Simulation summary

| formula | case | method | remark | ⁶⁹Ga isotropic hyperfine coupling [MHz] | dipolar hyperfine coupling T(⁶⁹Ga) (A∥ = A_iso + 2T) [MHz] |
|---|---|---|---|---|---|
| wurtzite gallium mononitride | F_i-Ge_Ga, charge +1, spin 1/2, about C1 symmetry, nucleus: Ga with 4 N at 1.94 to 1.96 Å, 1.95 Å from the atom with the most spin | PBEsol on HSE06 geometries | this charge is never the stable one; the isotropic part lacks core polarization | -62.5 | -1.32 |